Computed values

crystal & space group & theory & result \\
\hline
LiCa2IBr2ClF & P21/m & r2SCAN+rVV10 & density 3.24 g/cm³; energy above competing phases 107 meV/atom; cohesive energy 4.04 eV/atom \\
Si15As16P2S15 & P1, No. 1 & rev-vdW-DF2 & density 3.27 g/cm³; energy above competing phases 103 meV/atom \\